First-principles data

| Compound | Theory | Remark | Result |
|---|---|---|---|
| amorphous Ge40As6Te54 | r2SCAN with HSE06's shift | a learned potential made the glass; this method failed a lab check: Tauc gap, between like materials | calculated Tauc gap 0.411 eV |
| amorphous Ti0.71Ta0.29O2.145 | r2SCAN with HSE06's shift | a learned potential made the glass | calculated Tauc gap 4.15 eV; refractive index at 633 nm 2.312 |
| amorphous SiAlBOxNy (Si:Al:B = 65:30:5, O:N = 56:44) | r2SCAN with HSE06's shift | a learned potential made the glass | calculated Tauc gap 5.28 eV; refractive index at 633 nm 1.776 |
| amorphous AlBOxNy (Al:B = 57:43, O:N = 73:27) | r2SCAN with HSE06's shift | a learned potential made the glass | calculated Tauc gap 5.23 eV; refractive index at 633 nm 1.728 |
| amorphous La0.3Si0.15Te0.55O1.85 | r2SCAN with HSE06's shift | a learned potential made the glass | calculated Tauc gap 4.04 eV; refractive index at 633 nm 2.008 |
| amorphous Ge20Te58Se22 | r2SCAN with HSE06's shift | a learned potential made the glass; this method failed a lab check: Tauc gap, between like materials | calculated Tauc gap 0.741 eV |
| amorphous Si0.8Zn0.12P0.08O1.92 | r2SCAN with HSE06's shift | a learned potential made the glass | calculated Tauc gap 6.05 eV; refractive index at 633 nm 1.490 |
| amorphous Zr0.31Al0.29Hf0.23Ta0.17O1.94 | r2SCAN with HSE06's shift | a learned potential made the glass | calculated Tauc gap 5.07 eV; refractive index at 633 nm 2.031 |
| amorphous Si0.46Ge0.22Al0.16Zr0.16O1.92 | r2SCAN with HSE06's shift | a learned potential made the glass | calculated Tauc gap 5.80 eV; refractive index at 633 nm 1.621 |
| amorphous Sn80Zr14Zn6 oxide | r2SCAN with HSE06's shift | a learned potential made the glass | calculated Tauc gap 2.75 eV; refractive index at 633 nm 2.078 |
| amorphous HfLaOxNy (Hf:La = 91:9, O:N = 58:42) | r2SCAN with HSE06's shift | a learned potential made the glass | calculated Tauc gap 3.36 eV; refractive index at 633 nm 2.416 |
| amorphous Al0.39Si0.33Hf0.28O1.805 | r2SCAN with HSE06's shift | a learned potential made the glass | calculated Tauc gap 5.95 eV; refractive index at 633 nm 1.713 |